Calculated properties

formula & symmetry & case & theory & remark & result \\
\hline
monoclinic PdSnS$_{4}$ & No. 12 & neutral native sulfur interstitial, 36-atom supercell, referenced to the pure elements & r2SCAN+rVV10 & - & formation energy 1.58 eV \\
orthorhombic Cu$_{3}$BiS$_{4}$ (110) surface & No. 31 & slab thickness = 9.9 Å & PET-OMAD-S (machine-learned potential) & - & surface energy 0.33 J/m2 \\
cubic TiMnFeAl (110) surface & No. 216 & slab thickness = 4.1 Å & r2SCAN & doubtful & density of states within about 0.2 eV of the Fermi level 0.596 states/eV per atom; spin polarisation near the Fermi level -52.66 %; largest spin moment on one atom 3.081 μB \\
monoclinic ordered In$_{0.25}$Ga$_{0.25}$Al$_{0.5}$N & No. 12 & - & r2SCAN+D4 & - & volume 9.6 Å³/atom \\
α-technetium trichloride & - & iron substituting for technetium, 1 out of 6 & HSE06+D3(BJ) & doubtful & net spin moment of the cell 1 μB \\
trigonal Ac$_{2}$S$_{2}$Te (11$\bar{2}$0) surface & No. 164 & slab thickness = 9.7 Å & HISS & - & electron affinity 2.11 eV \\
tetragonal Ag2FeCuAs2O8 & P-4 & - & PET-OMat-S (machine-learned potential) & doubtful: it relaxed to a cell whose proportions differ from the given one's by over 8% & elastic Debye temperature 238.2 K \\
tetragonal RuCo$_{4}$Si$_{5}$ & No. 123 & nickel substituting for cobalt (next to 5 Co, 1 Ru and 8 Si), 1 out of 16 & PBEsol & - & substitution energy 0.30 eV \\
orthorhombic Pd$_{3}$Au$_{4}$ (010) surface & No. 71 & slab thickness = 9.8 Å & HSEsol & - & density of states within about 0.2 eV of the Fermi level 0.290 states/eV per atom \\
monoclinic Ta$_{6}$Ru$_{5}$Rh (110) surface & No. 12 & slab thickness = 8.1 Å & vdW-DF2 & - & density of states within about 0.2 eV of the Fermi level 0.874 states/eV per atom \\
AlB2-type niobium diboride & - & copper substituting for niobium, 1 out of 8 & optPBE-vdW & - & density of states within about 0.4 eV of the Fermi level 0.311 states/eV per atom \\
tetragonal NbAlC (110) surface & No. 129 & slab thickness = 8.9 Å & HSE06 & - & density of states within about 0.2 eV of the Fermi level 0.419 states/eV per atom \\